Simulation summary

diffusion of the Al self-interstitial along the Σ5 (310)[001] symmetric tilt grain boundary in CsCl-type RuAl by RPBE (remark: not checked against measurements; may depend on the cell's width) → migration barrier along [13̄0] 2.78 eV